Computed values

Calculations on monoclinic CuMnO(SO4) (C2/m, monoclinic) with r²SCAN yield a volumetric mass density of 3.72 g/cm^3, an E_hull (compound itself excluded from the hull) of 50 meV per atom and an E_coh per atom of 4.47 eV atom⁻¹.
Measurements on BaGa2SnSe6 (trigonal, R3) find a density of 5.253 g/cm³ (153 K, calculated from X-ray cell). Calculations on triclinic BaGa2SnSe6 (P1, triclinic) with r2SCAN+rVV10 yield a volumetric mass density of 5.22 g/cm^3, an E_hull (compound itself excluded from the hull) of 25 meV per atom and an E_coh per atom of 3.80 eV atom⁻¹.
With r²SCAN, we obtain for orthorhombic Cs3PO3S (Pnma, orthorhombic) a volumetric mass density of 4.23 g/cm^3, an E_hull (compound itself excluded from the hull) of -39 meV per atom and an E_coh per atom of 4.22 eV atom⁻¹.
Calculations on monoclinic NaHF(BF4) (C2, monoclinic) with r²SCAN yield a volumetric mass density of 2.32 g/cm^3, an E_hull (compound itself excluded from the hull) of 36 meV per atom and an E_coh per atom of 4.51 eV atom⁻¹.
Calculations on monoclinic GdWB2 (C2/m, monoclinic) with r²SCAN yield a volumetric mass density of 11.18 g/cm^3, an E_coh per atom of 6.41 eV atom⁻¹ and an electronic density of states at the Fermi level N(EF) of 0.32 per eV per atom.
With PBE, we obtain for tetragonal Zr2Zn (I4/mmm, tetragonal) a volumetric mass density of 6.69 g/cm^3, an E_hull (compound itself excluded from the hull) of 14 meV per atom, an E_coh per atom of 4.68 eV atom⁻¹ and an electronic density of states at the Fermi level N(EF) of 1.17 per eV per atom.
With r²SCAN, we obtain for hexagonal Li13Ni2N5 (P6/mmm, hexagonal) a volumetric mass density of 2.13 g/cm^3, an E_hull (compound itself excluded from the hull) of 8 meV per atom, an E_coh per atom of 3.10 eV atom⁻¹ and an electronic density of states at the Fermi level N(EF) of 0.22 per eV per atom.
Experiment gives Cu2Mn3O8 (monoclinic, C2/m) a density of 5.23 g/cm³ (single crystal, directly measured density, not X-ray). With r2SCAN+U, we obtain for rhombohedral Cu2Mn3O8 (R3m, rhombohedral) a volumetric mass density of 5.06 g/cm^3 and an E_hull (compound itself excluded from the hull) of 50 meV per atom.
With r2SCAN+U, we obtain for rhombohedral Ba3Ni2OsO9 (R3m, rhombohedral) a volumetric mass density of 7.03 g/cm^3, an E_hull (compound itself excluded from the hull) of 32 meV per atom and an electronic density of states at the Fermi level N(EF) of 0.14 per eV per atom.
Calculations on hexagonal ThPt6B3 (P-6m2, hexagonal) with r²SCAN yield a volumetric mass density of 14.91 g/cm^3, an E_coh per atom of 6.46 eV atom⁻¹ and an electronic density of states at the Fermi level N(EF) of 0.32 per eV per atom.
With PBE, we obtain for delafossite CoPdO2 (R-3m, rhombohedral) a volumetric mass density of 7.77 g/cm^3, an E_hull (compound itself excluded from the hull) of -76 meV per atom, an E_coh per atom of 4.59 eV atom⁻¹ and an electronic density of states at the Fermi level N(EF) of 0.18 per eV per atom.
Calculations on Sr2(SO4)F2 (I-42m) with r²SCAN yield a volumetric mass density of 3.75 g/cm^3 and an E_coh per atom of 5.11 eV atom⁻¹.